DFT results

Within ωB97M-V//ωB97X-D3(BJ), gaseous ReO2(NH2) (name: amidodioxorhenium) is found to have a Re 5d share of the orbital emptied by vertical ionization of 64 %, a Re 6s share of the orbital emptied by vertical ionization of 28 %, a O 2p share of the orbital emptied by vertical ionization of 7 % and a root-mean-square radius of the orbital emptied by vertical ionization of 1.4 Å.
Within ωB97M-V//ωB97X-D3(BJ), gaseous ReBr4 (name: rhenium tetrabromide) is found to have a Re 5d share of the orbital emptied by vertical ionization of 55 %, a Br 4p share of the orbital emptied by vertical ionization of 41 % and a root-mean-square radius of the orbital emptied by vertical ionization of 1.9 Å.
gaseous ReO2F (name: fluorodioxorhenium) was studied in ωB97M-V//ωB97X-D3(BJ), where its Re 5d share of the orbital emptied by vertical ionization equals 62 %, its Re 6s share of the orbital emptied by vertical ionization equals 29 %, its O 2p share of the orbital emptied by vertical ionization equals 8 % and its root-mean-square radius of the orbital emptied by vertical ionization equals 1.3 Å.
Within ωB97M-V//ωB97X-D3(BJ), gaseous ReF5 (name: rhenium pentafluoride) is found to have a Re 5d share of the orbital emptied by vertical ionization of 61 %, a F 2p share of the orbital emptied by vertical ionization of 35 % and a root-mean-square radius of the orbital emptied by vertical ionization of 1.4 Å.
Within ωB97M-V//ωB97X-D3(BJ), gaseous Re(OH)3 (name: trihydroxorhenium) is found to have a Re 5d share of the orbital emptied by vertical ionization of 65 %, a Re 6s share of the orbital emptied by vertical ionization of 32 % and a root-mean-square radius of the orbital emptied by vertical ionization of 1.4 Å.